Simulation summary

- Ba2Hg3O4I2 [C2/m]: r2SCAN total magnetic moment per atom 0.00 μB/atom
- Al2Cr2S5 [P1]: r2SCAN calculated density 2.97 g/cm^3